r²SCAN+U predicts that Lu3CuO6 [P-1] has a ρ of 9.32 g/cm^3 and a formation energy with respect to competing phases of 34 meV/atom.
r²SCAN predicts that tetragonal TlNi2Se2 [I4/mmm] has a ρ of 7.88 g/cm^3, a formation energy with respect to competing phases of 39 meV/atom, a cohesive energy (E_coh) of 3.60 eV per atom and a N(EF) of 0.51 per eV per atom.
r²SCAN predicts that triclinic Rb2MgWO2(AsO4)2 [P1] has a ρ of 4.57 g/cm^3, a formation energy with respect to competing phases of -10 meV/atom and a cohesive energy (E_coh) of 4.89 eV per atom.
r²SCAN gives tetragonal Co5Ir4 [I4/mmm] a ρ of 15.74 g/cm^3, a formation energy with respect to competing phases of 75 meV/atom, a cohesive energy (E_coh) of 5.72 eV per atom and a N(EF) of 1.08 per eV per atom.